| Formula | Space group | Functional | States at the Fermi level [per eV per atom] |
|---|---|---|---|
| La3Ru2Zn9 | Immm, No. 71 | r²SCAN | 0.61 |
| Pd9Te4 | P21/c, No. 14 | r²SCAN | 0.36 |
| Zr6Rh2N | P21/c, No. 14 | r²SCAN | 0.71 |
| Tl3NpI8 | C222, No. 21 | r²SCAN+U | 0.34 |
| BaLaAu2Zn2 | P-3m1, No. 164 | r²SCAN | 0.51 |
| LiEuLuS3 | C2/m, No. 12 | r²SCAN | 0.23 |
| Rb2NaCdF6 | Fm-3m, No. 225 | r²SCAN | 0.61 |
| ScTiAg4 | P4/mmm, No. 123 | r²SCAN | 0.35 |
| YRh2Ir | R-3m, No. 166 | r²SCAN | 0.91 |
| Sc4Ni2Zn5 | P2/m, No. 10 | r²SCAN | 0.57 |
| LaRhPdSnSb | P4/nmm, No. 129 | r²SCAN | 0.45 |
| Heusler YbAu2In | - | r²SCAN | 0.69 |